Computed values

Task: estimate the HSE06@PBE result for the (1 0 0) face of zirconium silicate (ZrSiO4) (I-4m2) (film thickness 7.5 Å).
Answer: electron affinity 2.25 eV

Q: What does PBE give for a (11-20) surface slab of magnesium silicon arsenide (MgSiAs2) (thickness: approx. 10 Å, indexing: ordered cell, substitution: P for outermost As)?
A: The electron affinity is 4.25 eV.

Q: What does HSE06 give for a freestanding sheet of ordered BiSbSe1.5Te1.5?
A: The electron affinity is 4.63 eV.

Task: estimate the LDA result for the (0 1 0) face of brookite titanium dioxide (Pbca) (film thickness 4.6 Å).
Answer: electron affinity 5.04 eV
When TiO2 (phase not stated) is measured, the electron affinity is 4.1 eV.

Task: estimate the PBEsol result for a (110) film of Na2Se (about 10 Å thick, with Li for the outermost Na).
Answer: electron affinity 3.04 eV

Q: What does rev-vdW-DF2 give for the (11-20) face of ordered Ga0.75Al0.25As (P3m1) (film thickness 10.0 Å)?
A: The electron affinity is 4.06 eV.

Q: What does MS2 give for the (11-20) face of TiSiC2 (R3m) (film thickness 9.5 Å)?
A: The electron affinity is 3.34 eV.

Q: What does SCAN give for the (11-20) surface of GaAlBAs3 (P3m1) (9.6 Å film)?
A: The electron affinity is 4.36 eV.

Task: estimate the LDA result for a freestanding sheet of Ga2AlN3 (Fmm2) (1-layer).
Answer: electron affinity 2.96 eV

Q: What does PBE+D3(BJ) give for the (0 1 0) face of ordered Ge0.5Si0.5O2 (Cmmm) (film thickness 9.2 Å)?
A: The electron affinity is 5.56 eV.

Task: estimate the PBE result for a sheet of HfZrPtS6.
Answer: electron affinity 4.96 eV

Q: What does LDA give for the (11-20) surface of Ga2NAs (P3m1) (7.1 Å film)?
A: The electron affinity is 4.51 eV.

Q: What does PBE+D3(BJ) give for a sheet of Sc2F3Br3 (R3) (1 layer) (remark: doubtful)?
A: The electron affinity is 3.17 eV.

Q: What does HSEsol give for a freestanding sheet of TiHf2S3Se3 (Cm) (2-layer-thick film)?
A: The electron affinity is 5.22 eV.

Q: What does PBE give for a sheet of W2MoS5Se (Cm) (2 layers) (remark: doubtful)?
A: The electron affinity is 4.18 eV.

Q: What does PBE give for the (1 0 0) face of AlAgLi2N2 (Pmn2_1) (film thickness 8.0 Å) (remark: doubtful: the cells may differ in a second way, such as a distortion that only some of them made, so their differences needn't come from the stated change)?
A: The electron affinity is 2.31 eV.